When the 121Sb Mössbauer spectrum of SbCl3F6 [Cmce, no. 64] is calculated with r2SCAN+rVV10, the isomer shift against InSb (Sb) is 9.91 mm/s, the quadrupole coupling (Sb) is -1.50 mm/s, the field gradient Vzz (Sb) is 3.42 ×10²¹ V/m² and the field gradient's asymmetry (Sb) is 0.12.
We ran r²SCAN on the 121Sb Mössbauer spectrum of CuSbTeO6 [P-31c, no. 163] and found that its isomer shift against InSb (Sb) is 6.95 mm/s, its quadrupole coupling (Sb) is -3.01 mm/s, its field gradient Vzz (Sb) is 6.86 ×10²¹ V/m² and its field gradient's asymmetry (Sb) is 0.00.
We ran r2SCAN+rVV10 on the 121Sb Mössbauer spectrum of AcCs3Sb2Te6 [C2/m, no. 12] and found that its isomer shift against InSb (Sb) is -7.29 mm/s, its quadrupole coupling (Sb) is 0.78 mm/s, its field gradient Vzz (Sb) is -1.78 ×10²¹ V/m² and its field gradient's asymmetry (Sb) is 0.01.
When the 121Sb Mössbauer spectrum of double perovskite LuBa2SbO6 is calculated with r²SCAN, the isomer shift against InSb (Sb) is 8.41 mm/s and the quadrupole coupling (Sb) is 0.00 mm/s.